Calculated properties

| Compound | Symmetry | Theory | Result |
|---|---|---|---|
| magnesium hafnium selenide (MgHf4Se8) | R-3m | r2SCAN | current spin polarization (I_maj − I_min)/(I_maj + I_min) 0.0 %; lowest plasma frequency ω_p along any direction 1.66 eV; ω_p (maximum over directions) 3.58 eV; ρλ 27.2 10⁻¹⁶ Ω m²; resistivity times electron mean free path along the axis where the product is smallest 20.2 10⁻¹⁶ Ω m²; resistivity–mean free path product along the least favorable axis 88.9 10⁻¹⁶ Ω m² |
| yttrium aluminum silicide (YAlSi) | Cmcm | r2SCAN | current spin polarization (I_maj − I_min)/(I_maj + I_min) 0.0 % |
| zirconium tantalum telluride (ZrTaTe6) | Pm | r2SCAN+rVV10 | current spin polarization (I_maj − I_min)/(I_maj + I_min) 0.0 %; root mean square Fermi velocity 8.81 10⁵ m/s; lowest plasma frequency ω_p along any direction 1.03 eV; ρλ 29.1 10⁻¹⁶ Ω m²; resistivity times electron mean free path along the axis where the product is smallest 12.8 10⁻¹⁶ Ω m²; resistivity–mean free path product along the least favorable axis 177.9 10⁻¹⁶ Ω m² |
| MnNiAsP | P3m1 | r2SCAN | current spin polarization (I_maj − I_min)/(I_maj + I_min) 0.0 %; lowest plasma frequency ω_p along any direction 4.36 eV; ω_p (maximum over directions) 4.78 eV; ρλ 12.4 10⁻¹⁶ Ω m²; resistivity times electron mean free path along the axis where the product is smallest 11.6 10⁻¹⁶ Ω m²; resistivity–mean free path product along the least favorable axis 14.2 10⁻¹⁶ Ω m² |
| Ca2PtAuAs2 | P-6m2 | r2SCAN+rVV10 | current spin polarization (I_maj − I_min)/(I_maj + I_min) 0.0 %; root mean square Fermi velocity 6.76 10⁵ m/s; lowest plasma frequency ω_p along any direction 0.97 eV; ρλ 23.8 10⁻¹⁶ Ω m²; resistivity times electron mean free path along the axis where the product is smallest 17.0 10⁻¹⁶ Ω m²; resistivity–mean free path product along the least favorable axis 116.9 10⁻¹⁶ Ω m² |
| strontium palladium phosphide (SrPdP) | P63/mmc | r2SCAN | current spin polarization (I_maj − I_min)/(I_maj + I_min) 0.0 %; lowest plasma frequency ω_p along any direction 0.82 eV; ω_p (maximum over directions) 5.93 eV; ρλ 16.1 10⁻¹⁶ Ω m²; resistivity times electron mean free path along the axis where the product is smallest 10.9 10⁻¹⁶ Ω m²; resistivity–mean free path product along the least favorable axis 310.8 10⁻¹⁶ Ω m² |
| Li5Pb2 | R-3m | r2SCAN | current spin polarization (I_maj − I_min)/(I_maj + I_min) 0.0 %; lowest plasma frequency ω_p along any direction 4.27 eV; ω_p (maximum over directions) 4.33 eV; ρλ 24.5 10⁻¹⁶ Ω m²; resistivity times electron mean free path along the axis where the product is smallest 23.8 10⁻¹⁶ Ω m²; resistivity–mean free path product along the least favorable axis 24.9 10⁻¹⁶ Ω m² |
| W-Ga compound W2Ga5 | P4/mbm | r2SCAN+rVV10 | current spin polarization (I_maj − I_min)/(I_maj + I_min) 0.0 %; root mean square Fermi velocity 4.03 10⁵ m/s; lowest plasma frequency ω_p along any direction 3.03 eV; ρλ 19.8 10⁻¹⁶ Ω m²; resistivity times electron mean free path along the axis where the product is smallest 17.1 10⁻¹⁶ Ω m²; resistivity–mean free path product along the least favorable axis 21.6 10⁻¹⁶ Ω m² |
| sodium copper arsenide (NaCu4As2) | R-3m | r2SCAN+rVV10 | current spin polarization (I_maj − I_min)/(I_maj + I_min) 0.0 %; root mean square Fermi velocity 6.24 10⁵ m/s; lowest plasma frequency ω_p along any direction 0.77 eV; ρλ 18.9 10⁻¹⁶ Ω m²; resistivity times electron mean free path along the axis where the product is smallest 12.8 10⁻¹⁶ Ω m²; resistivity–mean free path product along the least favorable axis 397.7 10⁻¹⁶ Ω m² |
| Th3Pd3Au | R-3 | PBE | current spin polarization (I_maj − I_min)/(I_maj + I_min) 0.0 % |
| Li13Pb3 | R-3m | r2SCAN | current spin polarization (I_maj − I_min)/(I_maj + I_min) 0.0 %; lowest plasma frequency ω_p along any direction 2.78 eV; ω_p (maximum over directions) 4.42 eV; ρλ 19.1 10⁻¹⁶ Ω m²; resistivity times electron mean free path along the axis where the product is smallest 15.5 10⁻¹⁶ Ω m²; resistivity–mean free path product along the least favorable axis 36.0 10⁻¹⁶ Ω m² |
| SbTe2 | P-3m1 | r2SCAN+rVV10 | current spin polarization (I_maj − I_min)/(I_maj + I_min) 0.0 %; root mean square Fermi velocity 6.55 10⁵ m/s; lowest plasma frequency ω_p along any direction 4.99 eV; ρλ 14.1 10⁻¹⁶ Ω m²; resistivity times electron mean free path along the axis where the product is smallest 12.8 10⁻¹⁶ Ω m²; resistivity–mean free path product along the least favorable axis 14.9 10⁻¹⁶ Ω m² |